First-principles data

With LDA, we obtain for the (001) face of Ba₂AuO₄ (barium gold oxide) (No. 139) (d_slab = 19.3 Å) a calculated bandgap energy of 0.00 eV.

With PET-OMat-S (machine-learned potential), we obtain for the Va_Sn⁰ defect in Ba₄SnP (barium tin phosphide) (No. 123) (vs. pure elements, 24 atoms/cell) a formation energy E_f of 2.46 eV.

With MACE-MPA-0 (machine-learned potential), we obtain for CuPd₄O₈ (copper palladium oxide) (No. 160) an average volume per atom of 12.9 Å³/atom.

Calculations on the (001) face of NiFe₂Se₄ (nickel iron selenide) (No. 12) (d_slab = 5.2 Å) with LDA yield a net magnetization of 0.09 μB per atom.

With revTPSS, we obtain for rubidium carbodiimide (No. 12) a calculated largest eigenvalue gap in the neighborhood of the Fermi level of 3.256 eV and a calculated energy gap between occupied and unoccupied states of 3.256 eV.

With PBEsol, we obtain for Ni₃PtSi₈ (nickel platinum silicide) (No. 221) an average volume per atom of 13.8 Å³/atom.

Calculations on Te substituting for Se in cubic Na3PSe4 (I-43m) (1 in 16) with r2SCAN+D3(BJ) yield a substitution energy E_sub of 0.66 eV.

With r²SCAN, we obtain for a neutral Mg-on-Sc antisite in MgSc2Al9 (P4/mmm) (48-atom cell, from the pure elements) a formation energy E_f of 2.09 eV.

Calculations on the Va_Se⁰ defect (next to 2 Mn) in CsGdMnSe₃ (cesium gadolinium manganese selenide) (No. 63) (simulation box of 36 atoms) with r²SCAN (remark: not the ground state; doubtful) yield a net spin magnetization integrated over the cell of 70.5 μB and a maximum spin magnetic moment on a single atom of 6.797 μB.

Calculations on a two-dimensional structure of 12H-cadmium iodide (No. 164) (3 monolayers) with LDA (remark: doubtful) yield an ionisation energy of 6.13 eV.

With vdW-DF2, we obtain for Cs2TaSBr5 (I4mm) a calculated largest eigenvalue gap in the neighborhood of the Fermi level of 1.736 eV and a calculated energy gap between occupied and unoccupied states of 1.736 eV.

Calculations on GaO (Immm) with HSE06 yield a cell length a of 3.315 Å, a lattice constant b of 3.938 Å, a length of lattice vector c of 8.263 Å, a theoretical density of 5.278 g/cm3, a ⟨dNN⟩ of 1.946 Å and a minimum nearest-neighbour distance of 1.946 Å.

With TASK, we obtain for MgGa₂SeSTe₂ (No. 1) a calculated bandgap energy of 2.87 eV.

With r²SCAN, we obtain for ScIn₄Ga₃N₈ (scandium indium gallium nitride) (No. 8) a cell length a of 12.44 Å, a lattice constant b of 3.395 Å and a length of lattice vector c of 11.84 Å.

Calculations on the Va_Ta⁰ defect in TaCuGe₂ (tantalum copper germanide) (No. 129) (vs. pure elements, 32 atoms/cell) with r²SCAN yield a formation energy E_f of 1.69 eV.

With HSE06, we obtain for vanadium on the tantalum site (17-fold site) in Ta₅Si₃N (No. 193) (5% V doping) a DOS within ~0.4 eV of EF of 0.286 states/eV per atom.